We ran PBEsol on TiPtGe (P-6m2) and found that its resistivity times mean free path, ρλ (mean over directions) is 23.39 10⁻¹⁶ Ω m², its resistivity times mean free path, ρλ (in the basal plane) is 29.37 10⁻¹⁶ Ω m², its resistivity times mean free path, ρλ (along c) is 16.63 10⁻¹⁶ Ω m², its Poisson's ratio (Hill average) is 0.331, its longitudinal speed of sound in a polycrystal is 4.922 km/s and its transverse speed of sound in a polycrystal is 2.474 km/s.
When Ca6SnPbNF (F-43m, no. 216) is calculated with r2SCAN, the lowest optical phonon at the zone centre (negative if imaginary) is 51.89 cm⁻¹.
When IrRhZnGa (F-43m, no. 216) is calculated with HSE06, the elastic constant C44 is 117.1 GPa, the Poisson's ratio (Hill average) is 0.293, the longitudinal speed of sound in a polycrystal is 5.270 km/s, the transverse speed of sound in a polycrystal is 2.849 km/s and the elastic Debye temperature is 397.9 K.
We ran PBEsol on IrIn6 (P4/mmm) (at 3 GPa) and found that its calculated band gap is 0.00 eV.